Simulation summary

ωB97X-D3(BJ) run on reactant-side complex (gas-phase protolysis, Ta(OH)2F3 + H2O → Ta(OH)3F2 + HF), S = 0 finished: ΔS(298 K, 1 bar) relative to separated reactants = -138.8 J/(mol K), Hirshfeld charge of the first reactant fragment = -0.24 e